{"formula": "tetragonal Ag₃V", "sg": "I4/mmm, No. 139", "xc": "DFT (r2SCAN)", "remark": "not the ground state", "net magnetization [μB per atom]": 0.82}